DFT results

rev-vdW-DF2 run on reaction Ru(CH2CHCHCH2)(PhEt)* + O* → Ru(CH2CHCCH2)(PhEt)* + OH* on Ru(10-15) precovered with 5.9 O per nm², 1.69 nm² cell, PhEt: ethylbenzene (remark: this method missed its lab check on clean surfaces' barriers; the layer rearranges into a higher form than its reference, and a lower one may exist; the search may have missed a lower arrangement of the layer; the clean surface's cell may differ in width) finished: ΔΔE_TS (covered − clean, each vs. gas phase) = 1.96 eV